Simulation summary

atomic Si adsorbed on Si-terminated tetragonal WSi2(112) precovered with 14.5 O per nm², simulation cell of 1.24 nm² in the surface plane by rev-vdW-DF2 (remark: the surface itself rearranges; the layer rearranges into a lower form than its reference; may include a further rebuilding of the surface) -> shortest bond from adsorbate Si to surface Si 2.27 Å, shortest bond from adsorbate Si to surface W 2.45 Å
SiH2Cl adsorbate on Si-terminated TaSi2(10-12) bearing 15.7 F atoms nm⁻², simulation cell of 1.53 nm² in the surface plane by rev-vdW-DF2 (remark: the surface itself rearranges; the layer rearranges into a lower form than its reference; the layer has a lower arrangement that the search missed; the search may have missed a lower arrangement of the layer; may include a further rebuilding of the surface) -> shortest bond from adsorbate Si to surface Si 2.40 Å, Si-H bond length within the adsorbate 1.49 Å, Si-Cl bond length within the adsorbate 2.07 Å
SiH2CH3/C54-TiSi2(111) (Si-terminated, Si precoverage 8.8 nm⁻²), simulation cell of 1.36 nm² in the surface plane by rev-vdW-DF2 -> shortest bond from adsorbate Si to surface Si 2.35 Å, C-H bond length within the adsorbate 1.10 Å, C-Si bond length within the adsorbate 1.88 Å, Si-H bond length within the adsorbate 1.50 Å
SiH3 adsorbed on Si-terminated tetragonal MoSi2(112) precovered with 6.5 I per nm², 1.24 nm² cell by rev-vdW-DF2 (remark: the surface itself rearranges; the layer has a lower arrangement that the search missed) -> shortest bond from adsorbate Si to surface Si 2.54 Å, shortest bond from adsorbate Si to surface Mo 2.58 Å, shortest bond from adsorbate H to surface Si 1.71 Å, longest Si-H bond length within the adsorbate 1.64 Å